compound	symmetry	system	functional	remark	result
2×1 reconstruction of Si(100) saturated with one H per dimer atom, compared against amorphous SiO2 carrying 4.1 OH per nm²	-	initial uptake of Mo(CO)6 with no inhibitor, p_precursor = 10 Pa	transition-state theory on optB88-vdW//r2SCAN+rVV10 (no better than guessing on published processes)	r2SCAN+rVV10 missed its lab check on sticking probabilities; first steps on ideal surfaces, not a film's selectivity; one patch of a glass that a learned potential made; the slab has a lower form; this approach missed its lab check on selectivity	log10 of the uptake rate on H-terminated Si normalized to that on SiO2 at 150 °C -7.0; log10 of the uptake rate on H-terminated Si normalized to that on SiO2 at 250 °C -5.4; log10 of the uptake rate on H-terminated Si normalized to that on SiO2 at 350 °C -4.3
amorphous InGaZnO4	-	Zn atom (bonded to 4 O; 2.96 Å from the defect) at an O vacancy holding two H (charge 0; as two H on metals; the missing O was bonded to 1 In and 2 Ga; nearest metals Ga at 2.0 Å, Ga at 2.0 Å, In at 2.4 Å, Zn at 2.9 Å and Zn at 3.0 Å)	HSE06 on r2SCAN geometries	such values missed their lab check; a learned potential made the glass	⁶⁷Zn quadrupole coupling constant (C_Q) -26.2 MHz
gas-phase reaction ZnCl(dmp) → ZnCl + dmp	-	dmp: 3-dimethylaminopropyl	ωB97M(2)//PBE0-D3(BJ)	not checked against measurements	bond dissociation energy at 298 K (as an enthalpy) 361.0 kJ mol⁻¹
Y-doped tetragonal (P42/nmc) HfO2 with Y on 6.25% of cation sites and compensating vacancies on 1.56% of O sites	-	film constrained in plane to the (001) net of the polar phase, biaxially strained by -3%, own lowest-energy orientation, alloy modeled by one Hf30Y2O63 SQS	PBEsol	the same calculation in r2SCAN+rVV10 missed its lab check	mean static k value at fixed strain 41.5; total (electronic + ionic) out-of-plane dielectric constant at fixed strain, with the fourfold axis normal to the film 20.1; lowest principal static κ at fixed strain 20.1; intermediate principal component of the static permittivity tensor (clamped) 50.6; maximum principal value of the clamped static dielectric tensor (constant strain) 53.7
wurtzite GaN	P63mc	B on Ga's site next to interstitial H, charge +1, Cs symmetry, local vibrational mode: the 4th highest of 13, a bend or wag of H across its bond to N	r²SCAN	-	proportion of the vibrational mode's kinetic energy localised on the hydrogen of the defect 0.48; fraction of the mode's kinetic energy on an N atom 1.52 Å from the defect's B (larger fraction of 2 such atoms) 0.14; mode kinetic energy fraction on N at 1.52 Å from the defect B atom (lower value of 2 such neighbors) 0.13; squared amplitude of the normalised mass-weighted eigenvector on one N atom at a distance of 1.01 Å from the defect H 0.13; proportion of the vibrational mode's kinetic energy localised on the boron of the defect 0.06; polar angle θ of the displacement relative to c (defect H) 17 °
hexagonal ZrB2	P6/mmm	AlB2 prototype	r²SCAN	-	Bader charge of B (on the site beside 3 B) -0.81 e; Bader charge of Zr (on the site beside 12 B) 1.62 e
CH2NCH adsorbed on the Si-terminated TaSi2(10-12) surface	-	-	rev-vdW-DF2	this method missed its lab check; the surface itself rearranges	formation energy referenced to gas-phase CH4, NH3 and H2 1.90 eV
amorphous SiO2 with 4.1 OH/nm²	-	reaction O-H* + Hf(NMe2)4 → O-Hf(NMe2)3* + HNMe2 (Hf(NMe2)4 = tetrakis(dimethylamido)hafnium) at a full inhibitor layer of butyl(dimethylamino)dimethylsilane (bound by SiMe2(nBu)(NMe2) + H* → SiC6H15* + C2H7N; 2.1 per nm²), less one molecule per cell,, 1.45 nm² surface unit cell, gas-phase pressure of 10 Pa	transition-state theory on rev-vdW-DF2//r2SCAN+rVV10	not checked against measurements; from a constrained structure, not a true saddle; one patch of a glass that a learned potential made; the slab has a lower form; with estimated vibrations	Arrhenius activation energy at 250 °C, relative to the adsorbed state 0.13 eV; decadic logarithm of the rate coefficient in s⁻¹ for reaction out of the adsorbed state at 250 °C 8.7; lg(k_rev/s⁻¹), T = 250 °C 4.0; base-10 logarithm of the reactive sticking coefficient, 250 °C -1.7